Calculated properties

* nitrogen substituting for oxygen in amorphous InGaZnO<sub>4</sub> generated with a cooling rate of 270 K/ps, on O site, pre-defect bond distances to Ga/In/In = 1.82/2.14/2.32 Å: DD-PBE0 (remark: a learned potential made the glass; not checked against measurements, and a related check on crystals missed; one site in one model) transition level ε(+1/-1) measured down from the CBM 1.01 eV, transition level ε(+1/-1) measured from the VBM 2.41 eV